1. NaCl-type Al0.75Sc0.25N with titanium substituting for 8.33% of the cations and carbon for 8.33% of the anions, stress-free, one quasi-random Al32Sc12Ti4C4N44 cell: GGA-PBEsol (remark: not checked against measurements) a 4.200 Å
2. sodium-doped ZrO2 in the polar Pca2_1 phase, Na on 6.25% of cation sites with compensating V_O on 4.69% of O sites, stress-free, one quasi-random Zr30Na2O61 cell: GGA-PBEsol (remark: not checked against measurements) a 5.234 Å, b-axis length 5.060 Å, c 5.123 Å
3. layered hexagonal (held flat) Al0.67Sc0.33N with Zn on 8.33% of the cation sites and O on 8.33% of the anion sites, stress-free, one quasi-random Al28Sc16Zn4N44O4 cell: LDA (remark: not checked against measurements) a 3.405 Å, c 4.281 Å
4. GaN with dual cation substitution by Mg (12.5%) and Sn (12.5%) in the layered-hexagonal (h-BN-type) phase, layers held planar, stress-free, one quasi-random Ga36Mg6Sn6N48 cell: r²SCAN (remark: not checked against measurements) a 3.382 Å, c 4.706 Å
5. polar orthorhombic (Pca21) Hf0.5Zr0.5O2 with Ag on 6.25% of the cation sites and compensating vacancies on 4.69% of the O sites, stress-free, one quasi-random Hf15Zr15Ag2O61 cell: r2SCAN+rVV10 (remark: not checked against measurements) a 5.230 Å, b-axis length 5.048 Å, c 5.101 Å
6. perovskite-type CaTiO3 with 1 Zn on the Ti sublattice and 1 vacancy on the O sublattice per 8 formula units, lowest arrangement found, stress-free, space group P1, pseudocubic axes a ≤ b ≤ c: r2SCAN+rVV10 (remark: not checked against measurements) lattice constant a 3.809 Å, cell length b 3.820 Å, lattice constant c 3.822 Å, Vf.u. 55.60 Å3, average cation–anion–cation bond angle between linked octahedra 153.8 °, maximum lattice angle deviation from 90° 1.0 °
7. zinc blende AlN co-doped with 2.08% Li and 4.17% Si on the cation sites, stress-free, one quasi-random Al45Si2LiN48 cell: LDA (remark: not checked against measurements) a 4.337 Å
8. magnesium difluoride (space group P42/mnm), rutile-type structure: r²SCAN lattice constant a 4.610 Å, lattice constant c 3.035 Å [experiment: a = 4.623, c = 3.052 Å (tetragonal, 298 K)]
9. wurtzite ZnO with Na on 16.7% of the cation sites and In on 16.7% of the cation sites, stress-free, one quasi-random Zn32Na8In8O48 cell: GGA-PBEsol (remark: not checked against measurements) a 3.349 Å, c 5.305 Å
10. layered hexagonal (held flat) AlN with Sr on 4.17% of the cation sites and Ge on 4.17% of the cation sites, stress-free, one quasi-random Al44Sr2Ge2N48 cell: r²SCAN (remark: not checked against measurements) a 3.330 Å, c 4.232 Å
11. Ta/N co-doped BaZrO3 perovskite (1 Ta replacing Zr and 1 N replacing O per 8 f.u.), lowest arrangement found, stress-free, space group P4, pseudocubic axes a ≤ b ≤ c: r2SCAN+rVV10 (remark: not checked against measurements; its symmetry isn't settled) lattice constant a 4.177 Å, cell length b 4.177 Å, lattice constant c 4.197 Å, Vf.u. 73.24 Å3, average cation–anion–cation bond angle between linked octahedra 178.3 °
12. terbium-doped ZrO2 in the polar Pca2_1 phase, Tb on 12.5% of cation sites with compensating V_O on 3.12% of O sites, stress-free, one quasi-random Zr28Tb4O62 cell: HSE (remark: not checked against measurements; a more distorted form of the stress-free polar phase is lower) a 5.291 Å, b-axis length 5.105 Å, c 5.160 Å